Calculated properties

Calculations on the reaction cyclo[C(CH2CH3)(SiH2)CHCHCHCH]* → cyclo[C(CH2CH3)(SiH)CHCHCHCH]* + H* on Si-terminated NiSi2(111) with rev-vdW-DF2 (remark: not checked against measurements) yield a reaction energy (each species adsorbed separately) of -0.28 eV. Calculations on Ta_Si in zincblende GeSi (ordered structure, charge state +1, off-center Ta resembling an interstitial–vacancy pair, free-carrier scattering neglected, defect concentration 1 × 10²⁰ cm⁻³) with r2SCAN + T-matrix and Boltzmann transport (remark: this method missed its lab check on dopants that give free carriers; the real, disordered material conducts heat much less well) yield a lattice thermal conductivity at 300 K (free paths limited by boundaries to 20 nm) of 5.66 W/(m K), a lattice thermal conductivity at 300 K (free paths limited by boundaries to 100 nm) of 9.06 W/(m K) and a lattice thermal conductivity at 300 K (free paths limited by boundaries to 1000 nm) of 14.2 W/(m K). With HSE06, we obtain for oxygen interstitial defect in amorphous In-Ga-Zn oxide of metal composition In:Ga:Zn = 1:4:1 (at a site where it rests at charge 0 as a peroxide ion, with O bonded to Ga at 1.92 Å, Ga at 1.95 Å, and O bonded to Ga at 2.03 Å, Zn at 2.06 Å, Fermi level at the conduction band minimum, against ½O2) (remark: a learned potential made the glass; not checked against measurements, and a related check on crystals missed; one site in one model) a formation energy (charge 0) of 0.77 eV and a formation energy (charge -2) of -1.17 eV. With PBEsol, we obtain for an asymmetric Σ3 (221̄)//(001) tilt boundary about [11̄0] in BCC Mo (remark: not checked against measurements) a work of separation of 5.63 J/m². With PBE0-D3(BJ)/SMD//B3LYP-D4, we obtain for the SiF₃-OSiH₃ + OH⁻ + N(CH₃)₄⁺ reaction (aqueous, Si-O cleavage, SiO₂ cluster model) (extra explicit H2O: 3, etchant: 1 mol/L, preassociated, mechanism: associative) (remark: this method missed its lab check) a Gibbs energy barrier at 25 °C (largest rise from the reactants or any minimum reached first) of 68.9 kJ/mol and a log10 of the Eyring rate per bond in s⁻¹ (25 °C, 1 mol/L of preassociated etchant) of 0.7. Calculations on a single Cu adatom at an A step (with a square microfacet), with W in every second site of its edge, of Cu(111) with PBEsol (remark: the added element's arrangement is assumed) yield a distance to the nearest Cu atom (at the step's foot) of 2.38 Å, a Bader charge (at the step's foot) of -0.06 e and a magnitude of its Hirshfeld spin moment (at the step's foot) of 0.00 μB. With ωB97M-V//ωB97X-D3(BJ), we obtain for the gas-phase dissociative electron attachment e⁻ + GeH2(SiH3) → GeH(SiH3) + H⁻ (remark: not checked against measurements) a thermochemical threshold energy at 0 K of 1.73 eV. Calculations on a Zn atom (bonded to 4 O; 3.67 Å from the defect) at interstitial H (charge -1; as H on metal; nearest metals Zn at 1.7 Å, Ga at 1.7 Å, Zn at 2.7 Å, Ga at 3.2 Å and Ga at 3.2 Å) in amorphous InGaZnO4 with r²SCAN (remark: such values missed their lab check; a learned potential made the glass; usually not the lowest form at this charge) yield a quadrupole coupling C_Q of ⁶⁷Zn of 34.9 MHz and a field-gradient asymmetry η of 0.28.